First-principles data

We ran DFT (PBE) on a sheet of ordered SnS0.5Se1.5 and found that its average nearest-neighbor distance ⟨dNN⟩ is 2.679 Å, its thickness between the outermost atoms is 3.225 Å, its lattice parameter a is 3.829 Å, its length of lattice vector b is 6.623 Å and its average distance from the Sn site to its 6 nearest neighbors is 2.709 Å. We ran DFT (PBEsol) on Heusler Ni2MnSn in #225 (-2.25% biaxial strain in the (111) plane, other dimensions held) and found that its average nearest-neighbor distance ⟨dNN⟩ is 2.527 Å, its distance from manganese to the closest atom in its first coordination shell is 2.524 Å and its distance from Mn to its farthest first-shell neighbor is 2.600 Å.